Simulation summary

Task: estimate the r²SCAN+D3(BJ) result for trigonal MoW$_3$S$_2$Se$_6$ [P3m1] (+1.5% (0001) biaxial strain).
Answer: lowest optical phonon at the zone centre (negative if imaginary) 16.32 cm⁻¹